1. NiHf4S8 [C2/m]: DFT-r2SCAN mean Bader charge (Ni) 0.62 e, mean Bader charge (Hf) 2.15 e, mean Bader charge (S) -1.15 e
2. triclinic Ag<sub>3</sub>Mg<sub>4</sub>Mo<sub>6</sub>O<sub>24</sub> [P-1]: DFT-r2SCAN magnetisation 0.022 T, spin polarisation at Fermi level -100 %
3. cubic ThIrSb [F-43m]: r²SCAN+rVV10 electron effective mass 0.08 electron masses
4. Ca2Pt4Ga3Sn [P-4m2]: DFT-r2SCAN electrons per atom (filled shells, Sn 5s) 1.3, band centre from the Fermi level (filled shells, Sn 5s) -8.03 eV, electrons per atom (filled shells, Sn 5p) 2.8, band centre from the Fermi level (filled shells, Sn 5p) -3.88 eV
5. Y2Ir3AlSi4 [P-4m2]: DFT-r2SCAN field gradient Vzz (Y) 4.46 ×10²¹ V/m², field gradient's asymmetry (Y) 0.12, field gradient Vzz (Al) -0.95 ×10²¹ V/m², field gradient's asymmetry (Al) 0.00, quadrupole coupling size (Al) 3.37 MHz, highest NQR line (Al) 1.01 MHz
6. NaAgHfCl6 [P-31c]: r²SCAN+rVV10 shifted to the HSE06 gap refractive index at long wavelengths 1.82, electronic permittivity 3.30, refractive index at 589 nm 1.85, birefringence at long wavelengths 0.027, birefringence at 589 nm 0.031, Abbe number 31
7. monoclinic Sr<sub>2</sub>In<sub>3</sub>PaSe<sub>6</sub> [C2/m]: r²SCAN+rVV10 electrons per atom (filled shells, Se 4p) 4.7, band centre from the valence band top (filled shells, Se 4p) -2.42 eV
8. triclinic Ba<sub>2</sub>MgMo<sub>4</sub>(P<sub>2</sub>O<sub>7</sub>)<sub>4</sub> [P1]: r²SCAN+U shifted to the HSE06 gap onset of direct absorption at 1 per μm 2.93 eV, calculated onset above band gap 0.16 eV, onset of direct absorption at 10 per μm 5.64 eV, direct absorption at 589 nm 0.00 per μm, efficiency of an ideal solar cell 0.5 μm thick by direct absorption 3.0 %
9. NaCN2H [Pbcm]: DFT-r2SCAN electron density of states mass 0.73 m_e, effective density of conduction states at 300 K 1.6e+19 per cm³, distance to the next conduction band 0.40 eV, hole mass 3.8 m_e, hole density of states mass 8.6 m_e, effective density of valence states at 300 K 6.3e+20 per cm³
10. cubic Cs<sub>2</sub>KFeF<sub>6</sub> [Fm-3m]: r²SCAN+U shear modulus 19.9 GPa, Young's modulus 51.1 GPa, Poisson ratio 0.29, density 4.26 g/cm³, hydrostatic bulk modulus 40.0 GPa, universal anisotropy index 0.44
11. CdRu2O6 [P-31m]: r²SCAN shifted to the HSE06 gap refractive index at long wavelengths 2.81, electronic permittivity 7.88, refractive index at 589 nm 3.44, birefringence at long wavelengths 0.448, birefringence at 589 nm 0.658, onset of direct absorption at 1 per μm 1.86 eV
12. trigonal Li<sub>3</sub>GdSb<sub>2</sub> [P-3m1]: DFT-r2SCAN electron density of states mass 0.65 m_e, effective density of conduction states at 300 K 1.3e+19 per cm³, distance to the next conduction band of its spin 0.01 eV, hole mass 0.33 m_e, hole density of states mass 0.58 m_e, effective density of valence states at 300 K 1.1e+19 per cm³